Task: estimate the PET-OMat-S (machine-learned potential) result for Pb3S2Se (No. 139) (-1% biaxial strain parallel to (001)).
Answer: cell volume per atom 27.6 Å3/atom

Q: What does DFT-PBEsol give for zinc blende AgI (remark: doubtful)?
A: The static dielectric constant κ is 7.2.
Experimentally, it has a static permittivity of 7 (zinc blende).

Q: What does DFT-PBE give for MgZn2O3 (No. 156) (under 6 GPa pressure)?
A: The volume change is -4.226 %.

Task: estimate the PBE+D4 result for La2SSe2 (P-6m2) (-1% biaxial strain in the (10-10) plane).
Answer: computed lowest direct bandgap 1.413 eV

Q: What does DFT-PBEsol give for NbSiC2 (No. 160)?
A: The mean density of states in a window of roughly ±0.2 eV centred on E_F is 0.469 states/eV per atom and the ⟨v_F⟩ is 3.325 10⁵ m/s.

Task: estimate the DFT-PBE result for RuCuGa4 (Pmmm) (-0.75% biaxial strain in the (001) plane).
Answer: mean density of states in a window of roughly ±0.2 eV centred on E_F 0.346 states/eV per atom

Task: estimate the TPSS result for Mn2PtGa (Pmmm).
Answer: magnetic moment per atom 0.00 Bohr magnetons per atom

Task: estimate the DFT-r2SCAN result for HfZrTi2N4 (No. 47) (+0.8% biaxial strain parallel to (010)).
Answer: cell volume per atom 10.9 Å3/atom